| formula | symmetry | system | functional | remark | result |
|---|---|---|---|---|---|
| BSb | - | 2D sheet, two monolayers in the same orientation, antimony above boron | LDA+SOC | doubtful | CBM depth below vacuum 4.69 eV |
| indium telluride (InTe) | - | 2D sheet, bilayer, one layer rotated by 180°, Te directly above Te | HSE | - | calculated E_g^dir 1.930 eV |
| SnS2 | - | sheet, two layers, parallel, S over a deeper S | PBE+D3(BJ) | - | CBM depth below vacuum 5.20 eV |
| CeYCu₂Zn₂P₄ | Pm | 1/1 SL | PET-OMat-S (machine-learned potential) | - | mean atomic volume 18.2 Å³/atom |
| Ba₂F₂IBr | P4mm | 1/1 SL | GGA-PBE | - | electron effective mass 0.58 mₑ |
| WSSe | - | 2D sheet, two monolayers stacked with a 180° twist, sulfur over hollow sites | HSE06@PBE | doubtful | CBM depth below vacuum 2.96 eV |
| tantalum molybdenum tungsten nitride (Ta₂MoWN₄) | P6̄m2 | 2/2 SL | GGA-PBEsol | - | E_f -0.86 eV/atom |
| tin silicide (SnSi₃) | P3m1 | - | LDA | - | calculated band-gap energy 0.00 eV |
| bismuth sulfide (Bi₂S₃) | - | 2D sheet | PBE+D3(BJ) | - | ionization energy 6.42 eV |
| tantalum selenide (TaSe₂) | - | 2D sheet | LDA | - | electron work function 5.63 eV |
| intermetallic CoPtCu₂ | P4mm | - | GGA-PBE | - | density 12.39 g/cm3; average nearest-neighbor distance 2.555 Å; unit-cell parameter a 2.695 Å; lattice constant c 7.034 Å; average distance between Pt and its 12 nearest neighbours 2.665 Å |
| double perovskite Ba₂MnWO₆ | - | - | GGA-PBE | - | total magnetic moment per atom 0.50 μ_B/atom |
| aluminum gallium nitride (AlGaN₂) | P3m1 | 2/2 SL | GGA-PBEsol | - | mean atomic volume 10.9 Å³/atom |
| palladium platinum germanide (PdPtGe₂) | P2₁/c | 2/2 SL | MS2 | - | electronic DOS in a window of about ±0.4 eV centered on the Fermi energy 0.286 states/eV per atom |
| titanium tungsten vanadium carbide (TiW₂VC₂) | Pm | - | GGA-PBEsol | - | calculated band-gap energy 0.00 eV |
| zirconium titanium niobium nitride (ZrTiNbN₃) | P3m1 | - | AM05 | - | mean atomic volume 10.6 Å³/atom |
| GeBrI | - | sheet, two layers, turned 180°, I over I | rev-vdW-DF2 | - | calculated band-gap energy 1.91 eV |
| InSe | - | sheet | PBE+D3(BJ) | - | calculated band-gap energy 1.64 eV |
| NaLiTaNbO₆ | R3 | 2/2 SL | GGA-PBEsol | - | mean atomic volume 11.3 Å³/atom |
| intermetallic CdAg | P6̄m2 | 3/3 SL | GGA-PBE | - | electronic DOS in a window of about ±0.4 eV centered on the Fermi energy 0.270 states/eV per atom; direction-averaged Drude plasma frequency 7.637 eV; in-plane Drude plasma frequency 7.568 eV; ħω_p,c 7.775 eV; ρ_0λ averaged over transport directions 10.92 10⁻¹⁶ Ω m²; basal-plane ρλ 10.58 10⁻¹⁶ Ω m² |
| indium sulfide (InS) | - | 2D sheet, two monolayers in the same orientation, sulfur above indium | HSE06@PBE | - | CBM depth below vacuum 4.44 eV |
| intermetallic In₂MnNi | P4/mmm | - | PW91 | - | electronic DOS in a window of about ±0.4 eV centered on the Fermi energy 0.580 states/eV per atom; spin polarisation in the vicinity of the Fermi level -19.26 %; largest on-site spin moment 3.328 μ_B |
| FeCoSb2PS | Pm | 1 + 1 superlattice | GGA-PBEsol | - | total magnetic moment per atom 0.12 μ_B/atom |
| Ni₂SeS | P6̄m2 | 1/1 SL | GGA-PBE | - | mean atomic volume 14.5 Å³/atom |